Calculated properties

We ran r2SCAN on stannite-type CuZn2InSe4 (for T = 300 K) and found that its lattice thermal conductivity is 8.2 W/m-K, its phonon thermal conductivity of the isotopically pure crystal is 8.3 W/m-K, its lattice thermal conductivity at a grain size of 100 nm is 3.8 W/m-K, its thermal diffusivity of the lattice is 4.9 mm²/s, its isochoric heat capacity Cv is 1.67 MJ/(m³ K) and its specific-heat-weighted anharmonic phonon linewidth in percent of frequency is 1.8.
When BaAl4Se7 (Pc) (at 300 K) is calculated with r²SCAN+rVV10, the lattice thermal conductivity κ_L in the a direction is 0.57 W/m-K, the b-direction phonon thermal conductivity k_ph is 0.49 W/m-K and the lattice thermal conductivity along [001] is 0.47 W/m-K.
We ran r2SCAN on tau7-Fe2Al3Si3 (for T = 600 K) (remark: metallic, and in good metals electrons carry most of the heat; the lattice part leaves out scattering by electrons, so may be too high) and found that its lattice thermal conductivity κ_L in the a direction is 1.6 W/m-K, its b-direction phonon thermal conductivity k_ph is 1.6 W/m-K and its lattice thermal conductivity along [001] is 1.8 W/m-K.
We ran r²SCAN+U on BaMn3(PO4)3 (Imma) (for T = 600 K) and found that its lattice thermal conductivity κ_L in the a direction is 1.8 W/m-K, its b-direction phonon thermal conductivity k_ph is 1.5 W/m-K and its lattice thermal conductivity along [001] is 2.1 W/m-K.
When BiSb3Te6 (Cm) (at 300 K) is calculated with r²SCAN+rVV10, the lattice thermal conductivity is 1.3 W/m-K, the phonon thermal conductivity of the isotopically pure crystal is 1.3 W/m-K, the lattice thermal conductivity at a grain size of 100 nm is 0.94 W/m-K, the thermal diffusivity of the lattice is 1.0 mm²/s, the isochoric heat capacity Cv is 1.22 MJ/(m³ K) and the specific-heat-weighted anharmonic phonon linewidth in percent of frequency is 3.3. When Bi0.5Sb1.5Te3 (alloy, R-3m) is measured, the thermal conductivity is 1.3 W/(m K) (total, p-type bulk ingot).
We ran r²SCAN+rVV10 on LaY3Se6 (P21/m) (at 600 K) and found that its lattice thermal conductivity is 1.4 W/m-K, its phonon thermal conductivity of the isotopically pure crystal is 1.4 W/m-K, its lattice thermal conductivity at a grain size of 100 nm is 1.2 W/m-K, its thermal diffusivity of the lattice is 0.93 mm²/s, its isochoric heat capacity Cv is 1.52 MJ/(m³ K) and its specific-heat-weighted anharmonic phonon linewidth in percent of frequency is 2.7.
When Ba4Ir3NbO12 (R-3m) (for T = 300 K) is calculated with r2SCAN, the lattice thermal conductivity κ_L in the a direction is 3.9 W/m-K, the b-direction phonon thermal conductivity k_ph is 3.9 W/m-K and the lattice thermal conductivity along [001] is 5.2 W/m-K.
We ran r²SCAN+U on Sr4FeRuO8 (Cmmm) (for T = 600 K) and found that its lattice thermal conductivity κ_L in the a direction is 2.2 W/m-K, its b-direction phonon thermal conductivity k_ph is 1.9 W/m-K and its lattice thermal conductivity along [001] is 2.2 W/m-K.
We ran r2SCAN on Ca5Ge3O11 (P-1) (for T = 300 K) and found that its lattice thermal conductivity is 2.0 W/m-K, its phonon thermal conductivity of the isotopically pure crystal is 2.0 W/m-K, its lattice thermal conductivity at a grain size of 100 nm is 1.8 W/m-K, its thermal diffusivity of the lattice is 0.86 mm²/s, its isochoric heat capacity Cv is 2.33 MJ/(m³ K) and its specific-heat-weighted anharmonic phonon linewidth in percent of frequency is 3.2.
When RbEuO2 (R-3m) (for T = 600 K) is calculated with r2SCAN, the lattice thermal conductivity is 3.1 W/m-K, the phonon thermal conductivity of the isotopically pure crystal is 3.1 W/m-K, the lattice thermal conductivity at a grain size of 100 nm is 2.6 W/m-K, the thermal diffusivity of the lattice is 1.4 mm²/s, the isochoric heat capacity Cv is 2.24 MJ/(m³ K) and the specific-heat-weighted anharmonic phonon linewidth in percent of frequency is 4.7.
We ran r²SCAN+rVV10 on Rb3Sc3HfSe8 (R-3m) (at 600 K) and found that its lattice thermal conductivity is 1.0 W/m-K, its phonon thermal conductivity of the isotopically pure crystal is 1.0 W/m-K, its lattice thermal conductivity at a grain size of 100 nm is 0.85 W/m-K, its thermal diffusivity of the lattice is 0.69 mm²/s, its isochoric heat capacity Cv is 1.45 MJ/(m³ K) and its specific-heat-weighted anharmonic phonon linewidth in percent of frequency is 4.4.
We ran r²SCAN+U on α-nickel molybdate (C2/m) (for T = 600 K) and found that its lattice thermal conductivity κ_L in the a direction is 2.7 W/m-K, its b-direction phonon thermal conductivity k_ph is 2.4 W/m-K and its lattice thermal conductivity along [001] is 3.0 W/m-K.